Calculated properties

r²SCAN run on tungsten diffusing along a symmetric Σ3 (112)[1-10] tilt boundary in FCC rhodium (remark: this method missed its lab check) finished: solute segregation energy from the preferred site in bulk rhodium (negative for binding) = -0.06 eV
RPBE run on Ti interfacial diffusion along the coincidence boundary between Rh(111) and 3C-SiC(111) terminated by Si, 4:3 supercell match, relative rotation 30°, with the strain (0.7% and 0.7%) applied to SiC (remark: the same calculation in r2SCAN missed its lab check; an idealized interface) finished: solute segregation energy from the preferred site in bulk rhodium (negative for binding) = -0.11 eV
RPBE run on diffusion of Mg along the coincidence interface between Rh(111) and N-terminated TiN(111), 16:13 supercell match, relative rotation 13.9°, with the strain (-0.4% and -0.4%) applied to TiN (remark: the same calculation in r2SCAN missed its lab check; an idealized interface) finished: solute segregation energy from the preferred site in bulk rhodium (negative for binding) = -1.05 eV
GGA-PBEsol run on S diffusion along the coincidence interface of Rh(111) with Ta-terminated WC-type TaN(0001), 16:13 supercell match, relative rotation 13.9°, with the strain (1.5% and 1.5%) applied to TaN (remark: the same calculation in r2SCAN missed its lab check; an idealized interface; may depend on the cell's width) finished: solute segregation energy from the preferred site in bulk rhodium (negative for binding) = -0.75 eV